Simulation summary

According to r2SCAN+U+rVV10, Br1 Cl2 Cr1 (C2/m, monoclinic) has a density ρ of 3.55 g cm⁻³ and a signed distance to the hull of all other phases (positive above) of 1 meV/atom.

According to r2SCAN, Al1 Au2 Zr3 (Fd-3m, cubic) has a density ρ of 9.77 g cm⁻³, a signed distance to the hull of all other phases (positive above) of 64 meV/atom, a cohesive energy of 5.11 eV/atom and an electronic DOS g(EF) of 0.69 per eV per atom.